First-principles data

CH3 adsorbed on the P-precovered (5.9 nm⁻²), Al/Rh-terminated RhAl(110) surface, surface cell area 1.01 nm² / r2SCAN+rVV10//rev-vdW-DF2 (remark: the same calculation in rev-vdW-DF2 missed its lab check on clean surfaces) / E_ads (negative if bound) -2.55 eV / change in adsorption energy relative to the clean surface (positive = weaker binding) -0.65 eV
bilayer of GaSe-type Ga2SSe (S-Ga-Ga-Se from the bottom) sliding from AbbA BaaB to AbbA CbbC stacking, bottom-up stacking notation, uppercase anions / rev-vdW-DF2 (remark: not checked against measurements) / unit-cell parameter frozen at the single-layer value 3.693 angstrom / change in the electrostatic potential offset (upper vacuum plateau minus lower) -0.5 mV / switchable vertical polarization in 2D (half the absolute difference in areal dipole density between the two states) 0.002 pC/m
aqueous-phase hydrolysis of the In-P linkage by H3O⁺ in the In(OH)2(H2O)-PH2 cluster representing InP, explicit solvation by 3 extra waters, 1 molar etchant, hydrolytic mechanism / ωB97M-V/SMD//B3LYP-D4 (remark: this method missed its lab check; includes the metal's uptake of water; the metal may hold too few waters) / ΔG_TS1 relative to infinitely separated reactants (transfer of 3 H), 25 °C 52.2 kJ mol⁻¹ / free energy of the intermediate with respect to the isolated reactants at 25 °C (bond unbroken, no new group on the metal center except water) -10.1 kJ mol⁻¹ / Gibbs energy ΔG of the post-reactive complex relative to the reactants at infinite separation (25 °C) -15.3 kJ mol⁻¹
Ge-Ge bond of the germanium cluster model GeH2(GeH3)-GeH3 undergoing oxidation by H2O2 plus F⁻ in aqueous solution, +3 explicit H2O, [preassociated etchant] = 1 M, one-step oxidation / ωB97M-V/SMD//B3LYP-D4 (remark: this method missed its lab check; the change with temperature is unreliable; ωB97M-V's barriers for Ge and SiGe are far above those from measured etch rates) / log₁₀(k_TST/s⁻¹) per bond (80 °C, [preassociated etchant] = 1 M) -13.3
gas-phase ion-pair formation e⁻ + GeH2(NMe2)2 → GeH(NMe2)2⁺ + H⁻ + e⁻ / CCSD(T)//ωB97X-D3(BJ) (remark: not checked against measurements) / thermochemical threshold Eth(0 K) 8.50 eV
the transition state of the gas-phase protolysis SiCl(CH3)3 + HBr → SiBr(CH3)3 + HCl, singlet path / ωB97X-D3(BJ) / d(H–Cl) of the forming bond 1.41 angstrom / Mayer bond index for the forming H-Cl bond 0.65
aqueous cleavage of the Si-H bond of SiH2(CH3)-H (a cluster model of hydrogen-rich SiC or SiCO) by HF, direct reaction in 1 M etchant without forming an adduct, 3 extra explicit solvent waters / LC-ωPBE-D3(BJ)/SMD//B3LYP-D4 (remark: this method missed its lab check; the change with temperature is unreliable) / log10 of the Eyring rate constant per bond (s⁻¹) at 80 °C and 1 M etchant -2.9
interstitial Ge in amorphous ZrO2, averaged over the lowest-energy site in each cell / HSE06 on r2SCAN geometries (remark: not checked against measurements; a learned potential made the glass; charge or spin leaves the guest in some cells) / (2+/0) thermodynamic transition level above the valence band edge 3.95 eV
tantalum on the hafnium site near the interface of a-HfO2 on a-SiO2, z = 0.1 Å into a-HfO2 (z = 0 at interface 2), bonding neighbors: 7 O / HSE06 (remark: one site in one model; this method missed its lab check) / isotropic HFCC (181Ta) of the atom with the largest spin population, charge state -3 86.9 MHz
Al7BN8 (Cm), substitutional Re on the Al site (Re(Al)), atomically ordered alloy, substitution at the 4b Wyckoff site, 4 neighbouring N atoms, average site–N distance 1.90 Å / r2SCAN (remark: the spin is unsure) / number of unpaired electrons per defect of charge +4 0.0 / number of unpaired electrons per defect of charge +3 1 / number of unpaired electrons per defect of charge +2 2 / number of unpaired electrons per defect of charge +1 1 / number of unpaired electrons per defect of charge -1 3 / on-site magnetic moment of Re in the +3 charge state, integrated over the PAW sphere 0.74 μB
reaction H2O2 + Si(OH)3(Si(GeH3)3) → H2O + Si(OH)3(OSi(GeH3)3) in aqueous solution, 1 M undissociated species in pure water, implicit solvent only / ωB97M-V/C-PCM//B3LYP-D4 (remark: checked against only a few measurements) / Gibbs free energy of reaction at 25 °C -514.1 kJ mol⁻¹
W2C (P-31m), interstitial Fe diffusion / r2SCAN / QTAIM charge of Fe in the ground-state configuration -0.26 e / μ(Fe) in the lowest-energy state 0 μB / ground-state relaxation volume 9.5 Å3 / shortest Fe-C distance in the lowest-energy state 2.07 angstrom / shortest Fe-W distance in the lowest-energy state 2.37 angstrom
reaction SiH* → H* + Si* on Si-terminated Mo3Si(110) precovered with 4.4 Cl per nm², surface cell area 1.35 nm² / harmonic transition-state theory on RPBE//rev-vdW-DF2 / base-10 logarithm of the forward reaction rate constant in s⁻¹ at 200 °C 8.5 / base-10 logarithm of the forward reaction rate constant in s⁻¹ at 300 °C 9.4 / base-10 logarithm of the forward reaction rate constant in s⁻¹ at 400 °C 10.0 / base-10 logarithm of the per-site reverse rate constant in s⁻¹ at 300 °C and unit coverages 11.0
amorphous In-Zn oxide (In:Zn = 1:5), O atom (bonded to 2 In and 2 Zn at 2.00 to 2.21 Å), defect-free, quenched sample 5 / LAK on r2SCAN geometries (remark: such values missed their lab check; a learned potential made the glass) / ¹⁷O C_Q 2.08 MHz
Si/Rh(100) adlayer system with atomic Si, surface cell area 1.16 nm² / optB88-vdW//rev-vdW-DF2 (remark: at best metastable in rev-vdW-DF2) / average formation energy per adsorbate with respect to SiH4 and H2 gases, 16.3 adsorbates/nm² -0.98 eV
SiH4* → SiH3* + H* on acac-precovered Mo(321) (1.8 acac/nm²), 1.67 nm² cell, acac: acetylacetonate / rev-vdW-DF2 (remark: this method missed its lab check on clean surfaces' barriers; an adsorbed state may be short-lived; it may split as it lands; the layer has a lower arrangement that the search missed) / energy barrier for the surface reaction from the adsorbed initial state 0.05 eV
clean InAs(110) surface, etch step CH2F2(g) → CH2F (on 1 As) + F (on 1 In) (CH2F2 breaking its C-F bond), 1.57 nm² surface cell / r2SCAN+rVV10 (remark: charges from the smooth valence density) / net Bader charge on the In atom involved in the reaction at the transition state 0.98 e / net Bader charge on the C atom involved in the reaction at the transition state 0.75 e / net Bader charge on the F atom involved in the reaction at the transition state -0.69 e
BaZrO3 (Pm-3m), cubic perovskite phase, loaded in tension along [100] under uniaxial-stress conditions / r2SCAN (remark: not checked against measurements; approximate; only a few wavevectors were tested) / true stress at the onset of the first instability (soft phonon mode) 7.25 GPa / engineering strain at which the crystal first becomes unstable in tension 3.0 %
O vacancy near the interface of orthorhombic Hf0.5Zr0.5O2(100) on amorphous SiO2, depth into orthorhombic Hf0.5Zr0.5O2 from interface 1: 3.0 Å / r2SCAN (remark: one site in one model; the same calculation in HSE06 missed its lab check) / ε(+1/0) − E_VBM (orthorhombic Hf0.5Zr0.5O2) 3.41 eV / ε(0/-1) − E_VBM (orthorhombic Hf0.5Zr0.5O2) 4.24 eV / ε(-1/-2) − E_VBM (orthorhombic Hf0.5Zr0.5O2) 4.32 eV
YAG (Y3Al5O12) (Ia-3d), P on Y's site, in the growth that favours it most, with chemical potentials relative to the elements of 0 eV for P and -4.25 eV for Y / r2SCAN with HSE06 band edges (remark: not checked against measurements) / energy of formation for net charge -1 with the electron chemical potential at the VBM 9.55 eV / energy of formation for net charge -2 with the electron chemical potential at the VBM 14.37 eV
ZnO(10-10) (wurtzite), fluorinated, 11.9 F per square nanometre, surface Zn atom (bonded to 2 F and O, and to Cl of the adsorbate; 0.1 Å below the adsorbate-free surface's top heavy atom; one of 2 alike) beside reacted SiHCl3 (split into Cl2HSi (on O) and Cl (on Zn)), adsorbed at a surface density of 0.75 × 10¹⁴ per cm² / HSE06 ΔSCF on r2SCAN+rVV10 geometries (remark: its lab check passed, but had no case like this; the surface is metastable, as it has a lower form; other products may be lower) / Zn 2p3/2 binding energy shift relative to the substrate peak 0.86 eV
Ag (Fm-3m), interstitial N at the 1/2⟨110⟩ edge dislocation, Burgers vector 1/2⟨110⟩, line along ⟨112⟩, glide plane (111), one defect per 9.9 Å of line / PBEsol (remark: the same calculation in r2SCAN missed its lab check) / segregation energy to the dislocation, sign chosen so that positive means attraction 0.34 eV
dissociation of Ta(CH3O)(NH2)* into Ta(CH3O)(NH)* and H* on N-terminated ε-TaN(10-11) / RPBE//rev-vdW-DF2 (remark: this method puts whole depositions too far uphill) / ΔE of reaction with adsorbates at infinite separation -0.96 eV
(010)-oriented β-Ga2O3 with a hydroxylated surface (terminal OH: 5.8 × 10¹⁴ cm⁻², bridging OH: 5.8 × 10¹⁴ cm⁻²), N atom (in C4H13N2OSn; bonded to 2 C and Sn, and to Ga of the surface) of the adsorbed product of the step O-Sn(NMe2)3* + H2O → O-Sn(NMe2)2(OH)* + HNMe2 (earlier: Sn(NMe2)4 binds at O-H and loses NMe2 as HNMe2), adsorbed at a surface density of 0.73 × 10¹⁴ per cm² / r2SCAN ΔSCF on r2SCAN+rVV10 geometries (remark: not checked against measurements; the product may have lower forms) / nitrogen 1s binding energy minus that of nitrogen bonded to 2 carbon atoms and one tin atom in gaseous Sn(NMe2)4 0.42 eV / N 1s core-level shift in the initial-state approximation, referenced to N bonded to 2 C and Sn in gaseous tetrakis(dimethylamino)tin 1.59 eV / screening contribution to the N 1s binding-energy shift relative to N bonded to 2 C and Sn in tetrakis(dimethylamido)tin vapour -1.17 eV